DFT results

With HSE06, we obtain for a neutral In-site vacancy in In4GaP5 in I-4, #82 (30-site supercell, all Δμ = 0 relative to the elemental phases) (remark: doubtful: it includes the strain energy of another functional's geometry) a formation energy E_f of 4.9 eV. With PBEsol, we obtain for a neutral Cl-site vacancy (site 5 of 7) in TlBi2Cl7 in P-1, #2 (40-site supercell, all Δμ = 0 relative to the elemental phases) a formation energy E_f of 2.7 eV. With SevenNet-l3i5 (machine-learned potential), we obtain for neutral B in an interstitial position in Au2Ag in I4/mmm, #139 (27-atom host supercell, Ag-rich regime) a formation energy E_f of 1.1 eV. Calculations on a neutral Ga-site vacancy (12-fold site) in ZrMnGa5 in P4/mmm, #123 (28-site supercell, all Δμ = 0 relative to the elemental phases) with PBEsol yield a formation energy E_f of 1.0 eV. Calculations on a neutral Sb-on-Al antisite (next to 1 As and 3 Sb) in GaAl2AsSb2 in Cm, #8 (36-site supercell, all Δμ = 0 relative to the elemental phases) with HSE06 (remark: doubtful: it includes the strain energy of another functional's geometry) yield a formation energy E_f of 2.4 eV. Calculations on a neutral As-site vacancy in YNbAsO in P4/nmm, #129 (32-site supercell, all Δμ = 0 relative to the elemental phases) with AM05 (remark: doubtful: it includes the strain energy of another functional's geometry) yield a formation energy E_f of 3.2 eV. With r2SCAN+D3(BJ), we obtain for a neutral Ru-site vacancy (site 1 of 3) in Ta5NbW3Ru3 in Pm, #6 (24-site supercell, all Δμ = 0 relative to the elemental phases) a formation energy E_f of 3.5 eV. Calculations on a neutral Nb-site vacancy in NbCr4Ga in F-43m, #216 (24-site supercell, all Δμ = 0 relative to the elemental phases) with MACE-MPA-0 (machine-learned potential) yield a formation energy E_f of 3.9 eV. With r2SCAN, we obtain for a neutral Mo-on-Te antisite in Mo2SSe2Te in R3m, #160 (24-site supercell, all Δμ = 0 relative to the elemental phases) (remark: doubtful: it includes the strain energy of another functional's geometry) a formation energy E_f of 3.7 eV. With HSE06, we obtain for a neutral Ga-on-Al antisite (next to 2 As and 2 P) in GaAl4P2As3 in I-4m2, #119 (50-site supercell, all Δμ = 0 relative to the elemental phases) a formation energy E_f of 0.4 eV. With r2SCAN, we obtain for a neutral Si-on-Mo antisite in MoSiC2 in P-4m2, #115 (32-site supercell, all Δμ = 0 relative to the elemental phases) a formation energy E_f of -1.8 eV. Calculations on a neutral O-site vacancy (next to 1 Ge and 2 Zr) in Zr2TiGeO8 in C2/m, #12 (36-site supercell, all Δμ = 0 relative to the elemental phases) with HSE06 yield a formation energy E_f of 4.3 eV. With r2SCAN+D4, we obtain for a neutral Cu-on-Ga antisite in CuCd2GaS4 in Cm (32-atom cell, from the pure elements) a formation energy E_f of 1.6 eV. With PBEsol, we obtain for a neutral Ga-site vacancy (site 4 of 6) in Ga3AlN3P in P3m1, #156 (48-site supercell, all Δμ = 0 relative to the elemental phases) a formation energy E_f of 5.4 eV. With PBEsol, we obtain for a neutral native In interstitial in In3Ga4AlSb8 in Pm, #6 (32-site supercell, all Δμ = 0 relative to the elemental phases) a formation energy E_f of 1.8 eV. With HSE06, we obtain for a neutral Ta-on-Co antisite in TaCo2Cu in P4/mmm (32-atom cell, from the pure elements) (remark: doubtful: it includes the strain energy of another functional's geometry) a formation energy E_f of 1.5 eV. Calculations on neutral H in an interstitial position in KNa2Ag3P2 in R-3m, #166 (32-site supercell, all Δμ = 0 relative to the elemental phases) with PBEsol yield a formation energy E_f of 0.7 eV. With LDA, we obtain for a neutral S vacancy (site 3 of 3) in HgZn3S3Te in R3m (32-atom cell, from the pure elements) (remark: doubtful: it includes the strain energy of another functional's geometry) a formation energy E_f of 5.3 eV. With r2SCAN+D3(BJ), we obtain for a neutral Ga-site vacancy in V3GaN in Cmcm, #63 (30-site supercell, all Δμ = 0 relative to the elemental phases) a formation energy E_f of 2.8 eV. With HSE06, we obtain for a neutral Ta-site vacancy in TaSnSe2 in P6_3/mmc, #194 (32-site supercell, all Δμ = 0 relative to the elemental phases) (remark: doubtful: it includes the strain energy of another functional's geometry) a formation energy E_f of 4.1 eV. With PBEsol, we obtain for a neutral Sn-on-Hf antisite in HfNi6Sn in P4/mmm (32-atom cell, from the pure elements) a formation energy E_f of 1.4 eV. With PBEsol, we obtain for a neutral native Pd interstitial in Pd12Sn3Bi in P4/mmm, #123 (32-site supercell, all Δμ = 0 relative to the elemental phases) a formation energy E_f of 4.2 eV. Calculations on a neutral Zn-on-Ge antisite in Mn6ZnGeN2 in P4/mmm, #123 (40-site supercell, all Δμ = 0 relative to the elemental phases) with SevenNet-0 (machine-learned potential) yield a formation energy E_f of 0.7 eV. With vdW-DF2, we obtain for a neutral O interstitial in RaMn2O3 in C2/m (36-atom cell, from the pure elements) (remark: doubtful: it includes the strain energy of another functional's geometry) a formation energy E_f of -2.1 eV.